DFT results

- trigonal Ba3Hf2VO9 (P-3m1), neutral O vacancy (next to 2 Hf), 30-atom simulation cell, with respect to the elemental phases: DFT-r2SCAN (remark: doubtful) formation energy 5.7 eV
- trigonal CaYCu2Ge2 (P-3m1), neutral Y-on-Cu antisite, 24-atom simulation cell, with respect to the elemental phases: r2SCAN+SOC (remark: doubtful: it includes the strain energy of another functional's geometry) formation energy 0.9 eV
- tetragonal CeNiB4 (I4/mmm), neutral B vacancy (4-fold site), 24-atom simulation cell, with respect to the elemental phases: DFT-r2SCAN formation energy 2.9 eV
- LuIr3B2 (P6/mmm), neutral B vacancy, 36-atom cell, from the pure elements: DFT-PBEsol formation energy 0.8 eV
- Pb7S5Se2 (I4/mmm), neutral S vacancy (site 1 of 3), 28-atom cell, from the pure elements: PET-MAD-S 1.6 (machine-learned potential) formation energy 2.6 eV
- Pd5Au2Ag (Pbam), neutral Au vacancy, 32-atom cell, from the pure elements: DFT-r2SCAN formation energy 1.7 eV
- Ti2CuAl3 (R-3m), neutral Cu vacancy, 48-atom cell, from the pure elements: DFT-r2SCAN formation energy 2.0 eV
- La2Cu3ZnAl4 (P-4m2), neutral Cu-on-Al antisite (site 1 of 3), 30-atom cell, from the pure elements: PET-OMat-S (machine-learned potential) formation energy 1.0 eV
- triclinic ordered Cd0.6Hg0.2Zn0.2S (P1), neutral Zn-on-Cd antisite (site 1 of 3), 30-atom simulation cell, with respect to the elemental phases: DFT-HSE06 (remark: doubtful: it includes the strain energy of another functional's geometry) formation energy -0.3 eV
- monoclinic Mg2CdZn3S6 (Cm), neutral S vacancy (next to 3 Mg and 1 Zn), 48-atom simulation cell, with respect to the elemental phases: DFT-PBEsol (remark: doubtful: it relaxed to a cell whose proportions differ from the given one's by over 8%) formation energy 3.9 eV
- cubic ZrV4Mo (F-43m), neutral Zr vacancy, 24-atom simulation cell, with respect to the elemental phases: DFT-PBEsol formation energy 5.4 eV
- triclinic WSe6ICl6 (P-1), neutral Se vacancy (site 3 of 3), 28-atom simulation cell, with respect to the elemental phases: PET-OMat-S (machine-learned potential) (remark: doubtful: it includes the strain energy of another functional's geometry) formation energy 0.2 eV